Crystal; Space group; System; Theory; Remark; Result
Ca6AgGa5; Cmmm; (100) surface, 7.7 Å film; LDA; doubtful: it includes the strain energy of another functional's geometry; surface energy σ 0.9 J m⁻²
FeZn2Al6; P31m; Cd substituting for Zn, 1 in 12; r²SCAN; -; energy of substitution 0.7 eV